Simulation summary

Task: estimate the r2SCAN+rVV10 result for In_3 supported on non-terminated Si(100) with a p(2×2) buckled-dimer structure (no reaction with the surface) (remark: this method missed its lab check).
Answer: ΔE(upright or heaped − flat-lying) 1.62 eV

Q: What does HSE06+D3(BJ)//r2SCAN+rVV10 give for Fe2 adsorbed on single-layer 1T-HfS₂ (no reaction with the surface) (remark: the same calculation in r2SCAN+rVV10 missed its lab check; rests on an intact structure that is metastable against reacting with the surface)?
A: The ΔE(upright or heaped − flat-lying) is 0.75 eV.

Task: estimate the PBEsol result for Bi_4 on hydroxylated monoclinic HfO₂(-111) (2.3 terminal, 2.3 bridging OH per nm²) (no reaction with the surface) (remark: the same calculation in r2SCAN+rVV10 missed its lab check; the flat form isn't level).
Answer: ΔE(upright or heaped − flat-lying) -0.99 eV

Task: estimate the PBEsol result for a 3-atom Pt cluster on W(110), with half a layer of O in threefold hollows (2×1) (unreacted with the surface) (remark: the same calculation in r2SCAN+rVV10 missed its lab check; rests on an intact structure that is metastable against reacting with the surface).
Answer: ΔE(upright or heaped − flat-lying) 1.99 eV

Task: estimate the HSE06+D3(BJ)//r2SCAN+rVV10 result for a 2-atom Re cluster on a free monolayer of MoS2, with one top S in 16 missing (unreacted with the surface) (remark: the same calculation in r2SCAN+rVV10 missed its lab check; only one of the forms has an atom in the vacancy; rests on an intact structure that is metastable against reacting with the surface; the flat form isn't level).
Answer: ΔE(upright or heaped − flat-lying) 2.71 eV

Task: estimate the r2SCAN+rVV10 result for a 6-atom Au cluster on monolayer MoTe2 (unreacted with the surface) (remark: this method missed its lab check; the flat form isn't level).
Answer: ΔE(upright or heaped − flat-lying) 0.08 eV

Task: estimate the PBEsol result for a 6-atom Pd cluster on bare β-Si3N4(0001) (unreacted with the surface) (remark: the same calculation in r2SCAN+rVV10 missed its lab check; a larger cell may hold a lower, longer shape; the surface is metastable, as it has a lower form; the flat form isn't level).
Answer: ΔE(upright or heaped − flat-lying) 1.72 eV

Q: What does PBEsol give for a supported Au_5 cluster on bare RuAl(110) (no reaction with the surface) (remark: the same calculation in r2SCAN+rVV10 missed its lab check)?
A: The ΔE(upright or heaped − flat-lying) is 0.29 eV.

Q: What does rev-vdW-DF2 give for SiO₂(101)-supported In_2 (α-cristobalite phase, 2.4 –OSiMe3 and 2.4 –OH per nm² of surface) (no reaction with the surface) (remark: the same calculation in r2SCAN+rVV10 missed its lab check; may include a change of the surface itself; an atom lies within the surface; the flat form isn't level)?
A: The ΔE(upright or heaped − flat-lying) is 0.02 eV.

Task: estimate the RPBE result for a 4-atom Sn cluster on bare C54-TiSi2(001) (unreacted with the surface) (remark: the same calculation in r2SCAN+rVV10 missed its lab check; the thin slab distorts; the surface is metastable, as it has a lower form).
Answer: ΔE(upright or heaped − flat-lying) 1.06 eV

Task: estimate the r2SCAN+rVV10 result for Sb4 adsorbed on single-layer 1T-SnS₂ (no reaction with the surface) (remark: this method missed its lab check; the flat form isn't level).
Answer: ΔE(upright or heaped − flat-lying) -1.60 eV

Q: What does rev-vdW-DF2 give for a 5-atom Nb nanocluster on the hydroxylated α-Al₂O₃(0001) surface carrying 15.3 bridging OH per nm² (no reaction with the surface) (remark: the same calculation in r2SCAN+rVV10 missed its lab check; may include a change of the surface itself; rests on an intact structure that is metastable against reacting with the surface)?
A: The ΔE(upright or heaped − flat-lying) is -2.34 eV.

Q: What does r2SCAN+rVV10 give for Ni4 on θ-TaN(0001) terminated by a full NH layer in place of the next N (no reaction with the surface) (remark: this method missed its lab check; rests on an intact structure that is metastable against reacting with the surface; the program warned about an electronic state; the slab's magnetism may be an artefact; the flat form may be barely stable, or a saddle; an idealized termination)?
A: The ΔE(upright or heaped − flat-lying) is -0.31 eV.

Task: estimate the r2SCAN+rVV10 result for magnesium cluster containing 5 atoms, supported on molybdenum(110) (no reaction with the surface) (remark: this method missed its lab check).
Answer: ΔE(upright or heaped − flat-lying) 1.49 eV

Task: estimate the r2SCAN+rVV10 result for a supported Re_2 cluster on bare GaAs(110) (no reaction with the surface) (remark: this method missed its lab check; may include a change of the surface itself; an atom lies within the surface; rests on an intact structure that is metastable against reacting with the surface; the flat form isn't level).
Answer: ΔE(upright or heaped − flat-lying) 0.56 eV

Q: What does PBEsol give for the Sb_n cluster (n = 4) on a 4H-SiC(0001) slab with all top Si atoms singly H-terminated (no reaction with the surface) (remark: the same calculation in r2SCAN+rVV10 missed its lab check)?
A: The ΔE(upright or heaped − flat-lying) is -1.98 eV.